Calculated properties

At the HSE06, as a correction to r²SCAN level, orthorhombic perovskite YGaO₃ (010) (against: GaAs) (remark: about 0.8 eV less on a face of like energy) shows an ionisation energy by HSE06 of 7.75 eV and an electron affinity by HSE06 of 1.97 eV.
At the the study of adsorption in BEEF-vdW (on RPBE's structures) level, Ni₆Cu₃Ga₂Si (0001) (P3̄m1) (slab: large) shows a spread of the adsorption energy of CH3 over BEEF-vdW's ensemble of 0.13 eV.
According to r²SCAN+rVV10, Ge₃₄Sb₅ (P1̄) has an energy of formation of 0.1 eV/atom.
At the r²SCAN level, NiTi₂Mo₁₄S₃₁ (P1) shows a density of 4.59 g/cm³, an energy above competing phases of 92 meV/atom, a cohesive energy of 4.78 eV/atom and a states at Fermi level of 0.14 per eV per atom.